Calculated properties

When a slab model of the (001) surface of manganese monoboride (about 8 Å thick) is calculated with r²SCAN, the net spin moment is 1.22 Bohr magnetons per atom.
We ran PBEsol on a (111) slab of L12-ordered Fe3Pt (8.5 Å film) and found that its net spin moment is 2.14 Bohr magnetons per atom.